Calculated properties

| Formula | Case | Theory | Remark | Result |
|---|---|---|---|---|
| pristine Mo(110) | C atom (bonded to 2 H, C and S) of intact adsorbed EtSH, coverage 0.89 per nm² | r2SCAN+rVV10 | at best metastable, as a reacted form is lower | length of the shortest carbon–hydrogen bond 1.09 Å; distance from C to its farthest bonded H neighbor 1.10 Å; d(C–C) 1.51 Å; d_C-S 1.84 Å; vertical distance above the highest heavy atom of the adsorbate-free surface 3.3 Å |
| Al₂O₃(0001) (α phase, clean surface) | C atom (bonded to 3 H and C; C-C 1.48 Å) of intact adsorbed acetylacetone (enol), coverage 0.73 per nm² | r2SCAN+rVV10 | at best metastable, as a reacted form is lower | length of the shortest carbon–hydrogen bond 1.09 Å; distance from C to its farthest bonded H neighbor 1.10 Å; vertical distance above the highest heavy atom of the adsorbate-free surface 2.8 Å |
| am-SiO₂ with a surface OH concentration of 4.1 per nm² | C atom (in a molecule with no bond to the surface; bonded to 2 H, C and Ga; one of 3 alike) of intact adsorbed GaEt3, coverage 0.69 per nm² | r2SCAN+rVV10 | one small patch, and a learned potential made the glass; the surface is metastable, as it has a lower form | length of the shortest carbon–hydrogen bond 1.09 Å; distance from C to its farthest bonded H neighbor 1.10 Å; d(C–C) 1.53 Å; d_C-Ga 1.98 Å; vertical distance above the highest heavy atom of the adsorbate-free surface 0.1 Å |
| hydroxylated monoclinic HfO2(-111), with 2.3 terminal OH and 2.3 bridging OH per nm² | C atom (in C6H18HfN3O3; bonded to 3 H and N; one of 5 alike) of the adsorbed product of the step O-Hf(NMe2)3* + O3 → O-Hf(NMe2)2(NMeCH2-OOOH)* (earlier: Hf(NMe2)4 binds at O-H and loses NMe2 as HNMe2), coverage 0.76 per nm² | r2SCAN+rVV10 | the product may have lower forms | length of the shortest carbon–hydrogen bond 1.08 Å; distance from C to its farthest bonded H neighbor 1.10 Å; d_C-N 1.47 Å; vertical distance above the highest heavy atom of the adsorbate-free surface 1.7 Å |
| pristine Al(111) | C atom (bonded to 3 H and N; one of 8 alike) of intact adsorbed Hf(NMe2)4, coverage 0.91 per nm² | r2SCAN+rVV10 | - | length of the shortest carbon–hydrogen bond 1.09 Å; distance from C to its farthest bonded H neighbor 1.10 Å; d_C-N 1.48 Å; vertical distance above the highest heavy atom of the adsorbate-free surface 3.1 Å |
| pristine Ir(111) | C atom (bonded to 3 H and Si; one of 3 alike) of intact adsorbed SiMe3(NMe2), coverage 0.98 per nm² | r2SCAN+rVV10 | - | length of the shortest carbon–hydrogen bond 1.09 Å; distance from C to its farthest bonded H neighbor 1.10 Å; d_C-Si 1.86 Å; vertical distance above the highest heavy atom of the adsorbate-free surface 3.3 Å |
| pristine W(110) | C atom (in C5H16NSi2; bonded to 3 H and Si; one of 5 alike) of reacted SiMe3(NHSiMe3) (split into C5H16NSi2 (on W) and CH3 (on W)), coverage 0.88 per nm² | r2SCAN+rVV10 | other products may be lower | length of the shortest carbon–hydrogen bond 1.09 Å; distance from C to its farthest bonded H neighbor 1.10 Å; d_C-Si 1.90 Å; vertical distance above the highest heavy atom of the adsorbate-free surface 3.2 Å |
| TiN(100) (clean surface) | C atom (bonded to 3 H and N; one of 6 alike) of intact adsorbed HfCp(NMe2)3, coverage 0.86 per nm² | r2SCAN+rVV10 | - | length of the shortest carbon–hydrogen bond 1.09 Å; distance from C to its farthest bonded H neighbor 1.10 Å; d_C-N 1.46 Å; vertical distance above the highest heavy atom of the adsorbate-free surface 2.7 Å |
| β-Si3N4(0001) with 6.0 NH2 and 6.0 NH per nm² | C atom (in C4H14HfN3; bonded to 3 H and N; one of 4 alike) of the adsorbed product of the step N-Hf(NMe2)3* + NH3 → N-Hf(NH2)(NMe2)2* + HNMe2 (earlier: Hf(NMe2)4 binds at N-H and loses NMe2 as HNMe2), coverage 0.67 per nm² | r2SCAN+rVV10 | the product may have lower forms | length of the shortest carbon–hydrogen bond 1.09 Å; distance from C to its farthest bonded H neighbor 1.10 Å; d_C-N 1.45 Å; vertical distance above the highest heavy atom of the adsorbate-free surface 4.4 Å |
| bare amorphous InGaZnO4 | C atom (in C2H8NSi; bonded to 3 H and N; C-N 1.50 Å) of reacted SiH3(NMe2) (split into C2H8NSi (on O and Zn) and H (on Ga)), coverage 0.86 per nm² | r2SCAN+rVV10 | one small patch, and a learned potential made the glass; other products may be lower | length of the shortest carbon–hydrogen bond 1.09 Å; distance from C to its farthest bonded H neighbor 1.10 Å; vertical distance above the highest heavy atom of the adsorbate-free surface 1.1 Å |
| silicon (100) surface in the 2×1 reconstruction with one hydrogen atom bonded to each dimer atom | C atom (in C3H7Cl2Si; bonded to 2 H and 2 C) of the adsorbed product of the step Si-H* + Si(nPr)Cl3 → Si-Si(nPr)Cl2* + HCl, coverage 0.85 per nm² | r2SCAN+rVV10 | the product may have lower forms | length of the shortest carbon–hydrogen bond 1.09 Å; distance from C to its farthest bonded H neighbor 1.10 Å; shortest C–C bond length 1.52 Å; longest C-C bond distance 1.53 Å; vertical distance above the highest heavy atom of the adsorbate-free surface 2.8 Å |
| gaseous (3-aminopropyl)triethoxysilane (APTES) | C atom (bonded to 2 H, N and C), isolated molecule | r2SCAN+rVV10 | - | length of the shortest carbon–hydrogen bond 1.09 Å; distance from C to its farthest bonded H neighbor 1.10 Å; d_C-N 1.47 Å; d(C–C) 1.52 Å |
| pristine Ru(0001) | C atom (in CH3; bonded to 3 H, and to 3 Ru of the surface) of reacted Pt(MeCp)Me3 (split into C2H6Pt (on Ru), C6H7 (on Ru) and CH3 (on Ru)), coverage 0.99 per nm² | r2SCAN+rVV10 | other products may be lower | length of the shortest carbon–hydrogen bond 1.11 Å; distance from C to its farthest bonded H neighbor 1.12 Å; length of the shortest bond from carbon to surface ruthenium 2.26 Å; C-Ru bond length to surface (max) 2.34 Å; vertical distance above the highest heavy atom of the adsorbate-free surface 1.7 Å |
| pristine Rh(111) | C atom (bonded to 3 H and Si; C-Si 1.89 Å) of intact adsorbed SiMe4, coverage 1.01 per nm² | r2SCAN+rVV10 | - | length of the shortest carbon–hydrogen bond 1.09 Å; distance from C to its farthest bonded H neighbor 1.13 Å; vertical distance above the highest heavy atom of the adsorbate-free surface 2.8 Å |
| pristine Co(0001) | C atom (bonded to 3 H and C; one of 2 alike) of intact adsorbed iPrOH, coverage 1.19 per nm² | r2SCAN+rVV10 | - | length of the shortest carbon–hydrogen bond 1.09 Å; distance from C to its farthest bonded H neighbor 1.10 Å; d(C–C) 1.51 Å; vertical distance above the highest heavy atom of the adsorbate-free surface 3.5 Å |
| bare NiSi(010), in the setting Pnma, whose b is the shortest axis | C atom (in C2H5Zn; bonded to 2 H, C and Zn, and to Ni of the surface) of reacted ZnEt2 (split into C2H5Zn (on Ni and Si) and C2H5 (on Si)), coverage 0.44 per nm² | r2SCAN+rVV10 | the thin slab distorts; the surface is metastable, as it has a lower form; other products may be lower | length of the shortest carbon–hydrogen bond 1.10 Å; distance from C to its farthest bonded H neighbor 1.11 Å; d(C–C) 1.52 Å; d_C-Zn 2.06 Å; bond length between adsorbate C and surface Ni 2.32 Å; vertical distance above the highest heavy atom of the adsorbate-free surface 2.4 Å |
| MgO(100) (clean surface) | C atom (bonded to 3 H and C; one of 2 alike) of intact adsorbed ZnEt2, coverage 0.71 per nm² | r2SCAN+rVV10 | - | length of the shortest carbon–hydrogen bond 1.09 Å; distance from C to its farthest bonded H neighbor 1.10 Å; d(C–C) 1.54 Å; vertical distance above the highest heavy atom of the adsorbate-free surface 3.4 Å |
| RuAl(110) (clean surface) | C atom (bonded to 2 H, C and Al, and to Ru of the surface; C-C 1.53 Å, C-Al 2.01 Å, C-surface Ru 2.52 Å) of intact adsorbed AlEt3, coverage 1.00 per nm² | r2SCAN+rVV10 | - | length of the shortest carbon–hydrogen bond 1.10 Å; distance from C to its farthest bonded H neighbor 1.14 Å; vertical distance above the highest heavy atom of the adsorbate-free surface 2.7 Å |
| Si₀.₅Ge₀.₅(100)-2×1 with 1 ML of H (one on every dimer atom) | C atom (in C2H6N; bonded to 3 H and N; one of 2 alike) of reacted Sn(NMe2)4 (split into C6H18N3Sn (on Ge) and C2H6N (on Si)), coverage 0.82 per nm² | r2SCAN+rVV10 | one random arrangement of the alloy; other products may be lower | length of the shortest carbon–hydrogen bond 1.09 Å; distance from C to its farthest bonded H neighbor 1.10 Å; d_C-N 1.45 Å; vertical distance above the highest heavy atom of the adsorbate-free surface 2.3 Å |
| bare C54-TiSi2(001) | C atom (bonded to 3 H and N; one of 8 alike) of intact adsorbed Hf(NMe2)4, coverage 0.64 per nm² | r2SCAN+rVV10 | the thin slab distorts; the surface is metastable, as it has a lower form | length of the shortest carbon–hydrogen bond 1.09 Å; distance from C to its farthest bonded H neighbor 1.10 Å; d_C-N 1.47 Å; vertical distance above the highest heavy atom of the adsorbate-free surface 2.8 Å |